Simulation summary

Crystal; Space group; Case; Functional; Remark; Result
bare β-Ga2O3(010); -; ordered monolayer of the thiol C18H38S (R-SH → RS* + H*, R = octadecyl, H* on a surface anion), 1-molecule cell, 1.46 molecules/nm²; BEEF-vdW on rev-vdW-DF2 geometries; "this kind of calculation missed its lab check; such changes were mostly too negative; includes a rearrangement of the surface"; change in work function on coating (the step in the vacuum level, with no band bending) -0.05 eV
β-ZrF4(-111); -; reaction Zr(Me2amd)* + F* + H(Me2amd)(g) → Zr(Me2amd)2* + HF(g) (Me2amd = N,N'-dimethylacetamidinate) at a top Zr atom (originally bonded to 6 F), 1.80 nm² cell; HSE06-D3(BJ)//r²SCAN+rVV10; not checked against measurements; reaction energy of the ligand's uptake 0.95 eV
amorphous oxide of Ga and Zn in the atomic ratio 1:5; -; "O atom (neighbours Ga at 1.91 Å (which has 3 O), Zn at 2.00 Å (4 O), Zn at 2.00 Å (4 O), Zn at 2.17 Å (4 O); 2.48 Å from the defect) at an O vacancy (charge 0; the missing O was bonded to 1 Ga and 3 Zn; nearest metals Ga at 1.4 Å, Zn at 1.7 Å, Zn at 2.0 Å, Zn at 2.3 Å and Zn at 3.4 Å)"; HSE06 on r²SCAN geometries; "such values missed their lab check; a learned potential made the glass"; "quadrupole coupling C_Q of ¹⁷O -3.29 MHz; field-gradient asymmetry η 0.72"
aqueous Ge–N bond cleavage by H2O2 (O–O bond intact) in the GeF3-NHGe(OH)3 cluster model of an oxidized germanium nitride surface; -; 3 additional explicit H₂O, etchant at 1 mol L⁻¹, associative reaction path; ωB97M-V/SMD//B3LYP-D4; "this method missed its lab check; rough, as its top isn't a saddle"; "gas-phase electronic part of the Gibbs energy barrier at 25 °C 77.6 kJ/mol; continuum solvation part of the Gibbs energy barrier at 25 °C -9.2 kJ/mol; zero-point part of the Gibbs energy barrier at 25 °C -12.8 kJ/mol; thermal enthalpy part of the Gibbs energy barrier at 25 °C 2.2 kJ/mol; entropic (-TΔS) part of the Gibbs energy barrier at 25 °C -4.9 kJ/mol"
GaAlSb2 (gallium aluminum antimonide); P-4m2; Mg at an interstitial site, ordered alloy; r²SCAN+rVV10 with HSE06 band edges; a lower state may be missing; "zero phonon line (hole capture at charge +1) 0.85 eV; relaxation energy (hole capture at charge +1) 0.07 eV; emission width at 300 K (hole capture at charge +1) 0.14 eV"
intermetallic PtAl2; Fm-3m; vacancy-mediated migration of Sc, occupying the Al lattice site, associated with a missing Al atom; r²SCAN; not checked against measurements; solute-vacancy binding energy (positive if they attract) 0.20 eV
clean GaAs (110) facet; -; "reaction AsH2C(CH3)3(g) → AsHC(CH3)3* + H* (dissociative adsorption; AsHC(CH3)3 goes to the Ga atom and H to the As atom) at two bonded surface atoms (bare Ga and bare As), periodic surface cell, 1.35 nm²"; r²SCAN+rVV10; this method missed its lab check on barriers; "activation barrier (from the adsorbed state) 1.21 eV; transition-state energy (relative to the separated reactants) 0.19 eV; reverse barrier 1.00 eV"
vacancy-compensated Lu-doped Pca2₁ Hf0.5Zr0.5O2, Lu on 6.25% of cation sites and vacancies on 1.56% of O sites; -; ε = 0% (biaxial), (001) film, Hf15Zr15Lu2O63 SQS supercell, uniform P reversal along the tetragonal-mediated path; r²SCAN+rVV10; -; "mean travel of the anions relative to the cations 0.539 Å; effective charge of an anion over its travel -1.96 e"
zinc blende CdTe; F-43m; vacancy-I pair (v_Cd–I_Te), charge -1, atom: I with 3 Cd at 2.98 Å, part of the defect; PBEsol ΔSCF on r²SCAN geometries; such values missed their lab check, which had only other elements; core-level I 3d binding-energy shift (relative to I on Te's site at charge +1) -0.68 eV
reaction Ru(C2H5)Cp(CO)2* → Ru(C2H5)(CO)2* + (Cp)* on Ru(10-15) precovered with 8.9 NH per nm²; -; cell cross-section 1.69 nm^2; harmonic transition-state theory on r²SCAN+rVV10//rev-vdW-DF2; "the same calculation in rev-vdW-DF2 missed its lab check on clean surfaces' barriers; the barrier may be too high, as the path starts above the reactants' lowest state; only an estimate, as no saddle converged; may be too fast, as any rise to the separated fragments isn't counted"; "log10 of the forward rate constant in s⁻¹ (200 °C) -14.1; log10 of the forward rate constant in s⁻¹ (300 °C) -8.9; log10 of the forward rate constant in s⁻¹ (400 °C) -5.2; log10 of the reaction probability per collision from the gas (300 °C, if the layer doesn't block it) -11.1"
monoclinic HfO2; -; Ti-Mg pair (Ti_Hf–Mg_Hf), N↑ − N↓ equivalent to 1 μB at q = -1 and 0 μB at q = -2; DD-r²SCAN; "one charge is never the lowest (negative U); from an extrapolated curve; such barriers missed their lab check, and real ones can be far lower"; Marcus capture barrier (electron capture at charge -1) 2.32 eV
3C-SiC; F-43m; B on Si's site next to O on C's site, 3C polytype, charge +1, C3v symmetry; PBEsol at r²SCAN's lattice; -; "mean distance from B to 3 C neighbours (for the defect's B) 1.630 Å; mean distance from O to 3 Si neighbours (for the defect's O) 1.855 Å"
amorphous ZrO2 on amorphous Al2O3; -; "O atom (bonded to 4 Zr at 2.08 to 2.36 Å; 2.3 Å from the defect's centre; 5.9 Å into the amorphous ZrO2 from the interface) at an O vacancy (charge 0; 5.6 Å into the amorphous ZrO2 from the interface) in a stack"; r²SCAN ΔSCF on HSE06 geometries; "atoms' shifts narrowly missed their lab check; one small model of the interface"; core-level O 1s binding-energy shift (relative to the same atom without the defect) 0.07 eV
subsurface F interstitial in Ni-terminated δ-Ni2Si(100); -; axes b < a < c, weakest-bound atom of a 5.7 F atoms/nm² adlayer (3 per cell), rest left on the surface, most stable site within 2.15 Å below the surface; BEEF-vdW on rescaled rev-vdW-DF2 geometries; the same calculation in rev-vdW-DF2 missed its lab check on pure metals; energy relative to F on the surface 2.95 eV
zero-bias junction of FE ZrO2(001) (Pca2_1) with O-terminated IrO2(100) on both sides; -; 8 cation planes thick, rutile IrO2 strained to fit the film, single domain, polarization counted from cubic fluorite, polarized from bottom to top, with one O moved from the film's outermost layer into the electrode at the top interface, one per 80 Å², neutral cell; spin-polarized r²SCAN+rVV10 on geometries relaxed without spin; "the same calculation in r2SCAN+rVV10 missed its lab check; an electrode reconstructed; the film didn't stay uniform, so its phase and any polarization are only the starting ones"; energy to move that O into the electrode 5.91 eV
surface reaction Mo(CH2CHCH2)4_ads → Mo(CH2CHCH2)3(CH2CHCH)_ads + H_ads on Mo(110) with 11.4 × 10¹⁴ cm⁻² of preadsorbed O; -; cell cross-section 1.75 nm^2; harmonic transition-state theory on r²SCAN+rVV10//rev-vdW-DF2; "the same calculation in rev-vdW-DF2 missed its lab check on clean surfaces' barriers; the layer has a lower arrangement that the search missed; the layer rearranges into a higher form than its reference, and a lower one may exist; a lower path may have been missed; may be too fast, as any rise to the separated fragments isn't counted"; "log10 of the forward rate constant in s⁻¹ (200 °C) 0.5; log10 of the forward rate constant in s⁻¹ (300 °C) 2.8; log10 of the forward rate constant in s⁻¹ (400 °C) 4.3; log10 of the reaction probability per collision from the gas (300 °C, if the layer doesn't block it) -3.0"